With DFT (r2SCAN), we obtain for MgPd2Ga2 (space group P4/mbm, No. 127) a 400–700 nm absorption cross section per volume of a sphere in water in the small-particle limit of 17 μm²/μm³ and a 700–1350 nm absorption cross section per volume of a sphere in water in the small-particle limit of 4.9 μm²/μm³.